DFT results

1. N5 Ta4 (I4/m, no. 87), geometry optimized at the r²SCAN level: LAK mean Fermi velocity 9.23 ×10⁵ m/s
2. HfNi4P2 (P42/mnm), r2SCAN structure: LAK mean Fermi velocity 2.89 ×10⁵ m/s
3. CsCl-type LaTl (Pm-3m, no. 221), geometry optimized at the r²SCAN level: DFT-r2SCAN mean Fermi velocity 6.31 ×10⁵ m/s
4. La2MgCu2 (P4/mbm), r2SCAN structure: LAK mean Fermi velocity 3.62 ×10⁵ m/s
5. Al1 Lu1 Si1 (Cmcm, no. 63), relaxed using the r2SCAN functional, a the shortest axis and b the longest: DFT-PBEsol mean Fermi velocity 7.19 ×10⁵ m/s
6. Li3Tl (Fm-3m), r2SCAN structure: DFT-r2SCAN mean Fermi velocity 9.56 ×10⁵ m/s
7. Lu5 Ni1 Pb3 (P63/mcm, no. 193), geometry optimized at the r²SCAN level: DFT-PBEsol mean Fermi velocity 3.30 ×10⁵ m/s
8. Ge3 Rh5 (Pbam, no. 55), crystal structure from r2SCAN, cell edges c, a, b in order of increasing length: DFT-PBEsol mean Fermi velocity 2.44 ×10⁵ m/s
9. ThCr2Si2-type SrCo2Si2 (I4/mmm, no. 139), geometry optimized at the r²SCAN level: DFT-PBEsol mean Fermi velocity 4.97 ×10⁵ m/s
10. As2 Ni2 Sr1 (I4/mmm, no. 139), geometry optimized at the r²SCAN level: r2SCAN + spin-orbit coupling mean Fermi velocity 4.87 ×10⁵ m/s
11. AuCu3-type YPd3, geometry optimized at the r²SCAN level: DFT-r2SCAN mean Fermi velocity 7.58 ×10⁵ m/s
12. NaPd3O4 (Pm-3n), r2SCAN structure: DFT-HSE06 mean Fermi velocity 5.01 ×10⁵ m/s
13. Ta6Zn7 (R-3m), r2SCAN structure: r2SCAN + spin-orbit coupling mean Fermi velocity 3.41 ×10⁵ m/s
14. In1 Na2 (C2221, no. 20), relaxed using the r2SCAN functional, a the shortest axis and b the longest: LAK (remark: its Fermi surface is small, so slight doping could change this greatly) mean Fermi velocity 3.68 ×10⁵ m/s
15. As1 Hg1 K1 (P63/mmc, no. 194), geometry optimized at the r²SCAN level: DFT-HSE06 (remark: without dispersion, so weakly bound layers or chains may lie too far apart; its Fermi surface is small, so slight doping could change this greatly; it has a gap, or nearly one, in some functional, so may be no metal) mean Fermi velocity 6.44 ×10⁵ m/s
16. ScRh3B (Pm-3m), r2SCAN structure: DFT-r2SCAN mean Fermi velocity 3.43 ×10⁵ m/s
17. C2 Mo1 Y1 (Pnma, no. 62), structure optimized with r2SCAN, axes chosen so that c > a > b: DFT-HSE06 mean Fermi velocity 5.30 ×10⁵ m/s
18. nisbite (nickel diantimonide), crystal structure from r2SCAN, cell edges c, a, b in order of increasing length: r2SCAN + spin-orbit coupling mean Fermi velocity 6.78 ×10⁵ m/s
19. Heusler Au2ZrIn (Fm-3m, no. 225), geometry optimized at the r²SCAN level: DFT-HSE06 mean Fermi velocity 9.48 ×10⁵ m/s
20. ScCo2Si2 (I4/mmm), r2SCAN structure: DFT-PBEsol mean Fermi velocity 4.39 ×10⁵ m/s
21. Ga1 Pt1 Zr1 (P-62c, no. 190), geometry optimized at the r²SCAN level: DFT-r2SCAN mean Fermi velocity 2.68 ×10⁵ m/s
22. zirconium tin carbide MAX phase, geometry optimized at the r²SCAN level: DFT-r2SCAN mean Fermi velocity 7.23 ×10⁵ m/s
23. Ti3Pt5 (Ibam), r2SCAN structure, axes a < c < b: r2SCAN + spin-orbit coupling mean Fermi velocity 2.33 ×10⁵ m/s
24. LuTe3 (lutetium tritelluride) (Cmcm, no. 63), relaxed using the r2SCAN functional, a the shortest axis and b the longest: DFT-HSE06 (remark: without dispersion, so weakly bound layers or chains may lie too far apart) mean Fermi velocity 17.2 ×10⁵ m/s
25. Ge1 Lu1 Pt1 (Pnma, no. 62), structure optimized with r2SCAN, axes chosen so that c > a > b: DFT-HSE06 mean Fermi velocity 7.45 ×10⁵ m/s
26. Hg2 Mg1 (I4/mmm, no. 139), geometry optimized at the r²SCAN level: r2SCAN + spin-orbit coupling mean Fermi velocity 12.0 ×10⁵ m/s
27. L12 LaSn3 (Pm-3m), r2SCAN structure: LAK mean Fermi velocity 10.4 ×10⁵ m/s
28. Laves phase KBi2, geometry optimized at the r²SCAN level: DFT-HSE06 (remark: without dispersion, so weakly bound layers or chains may lie too far apart) mean Fermi velocity 13.4 ×10⁵ m/s
29. Pb3 Sr2 (P4/mbm, no. 127), geometry optimized at the r²SCAN level: LAK mean Fermi velocity 6.76 ×10⁵ m/s
30. Ca1 Hg1 Sn1 (P63mc, no. 186), geometry optimized at the r²SCAN level: DFT-PBEsol mean Fermi velocity 5.26 ×10⁵ m/s
31. Pt2 Sn3 (P63/mmc, no. 194), geometry optimized at the r²SCAN level: LAK mean Fermi velocity 10.2 ×10⁵ m/s
32. Lu2 Ni1 Sn6 (Cmmm, no. 65), relaxed using the r2SCAN functional, a the shortest axis and b the longest: DFT-PBEsol mean Fermi velocity 7.83 ×10⁵ m/s